{"formula": "W2NiP4", "sg": "R-3m", "case": "(0001) surface", "xc": "r²SCAN", "remark": "on (0001), next to P", "r2SCAN final-state (FS) energy of H2S split into neighbouring adsorbates [eV]": -1.75}
{"formula": "Heusler Pd2MnSn(110) surface", "xc": "r²SCAN", "remark": "on (110), next to Mn and Pd", "r2SCAN final-state (FS) energy of H2S split into neighbouring adsorbates [eV]": -1.47}
{"formula": "Mn3Pd6Pb(001) surface", "sg": "P4/mmm, no. 123", "xc": "r²SCAN", "remark": "on the Pd side of (001), S next to Pd, H to Mn and Pd", "r2SCAN final-state (FS) energy of H2S split into neighbouring adsorbates [eV]": -1.15}
{"formula": "Mn3Pd5CuPb(001) surface", "sg": "Pmm2, no. 25", "xc": "r²SCAN", "remark": "on the second side of (001), next to Pd", "r2SCAN final-state (FS) energy of H2S split into neighbouring adsorbates [eV]": -1.29}
{"formula": "epsilon-trinickel nitride(11-21) surface", "xc": "r²SCAN", "remark": "on (11−21), next to Ni", "r2SCAN final-state (FS) energy of H2S split into neighbouring adsorbates [eV]": -1.83}
{"formula": "PtCu3(111) surface", "sg": "Pm-3m, no. 221", "xc": "r²SCAN", "remark": "on (111), nearest to Cu and Pt", "r2SCAN final-state (FS) energy of H2S split into neighbouring adsorbates [eV]": -1.25}
{"formula": "NbPd3Te", "sg": "Pmmn", "case": "(001) surface", "xc": "r²SCAN", "remark": "on (001), next to Te", "r2SCAN final-state (FS) energy of H2S split into neighbouring adsorbates [eV]": 1.84}
{"formula": "NiIrGe3(011) surface", "sg": "Pnma, no. 62", "xc": "r²SCAN", "remark": "on (011), S next to Ge, H to Ir", "r2SCAN final-state (FS) energy of H2S split into neighbouring adsorbates [eV]": -0.94}
{"formula": "YNi3P3(001) surface", "sg": "I4/mmm, no. 139", "xc": "r²SCAN", "remark": "on (001), next to P", "r2SCAN final-state (FS) energy of H2S split into neighbouring adsorbates [eV]": -1.11}
{"formula": "Mg3Rh2Pd2Bi", "sg": "P4/nmm", "case": "(001) surface", "xc": "r²SCAN", "remark": "on (001), S next to Bi, H to Mg and Rh", "r2SCAN final-state (FS) energy of H2S split into neighbouring adsorbates [eV]": -0.28}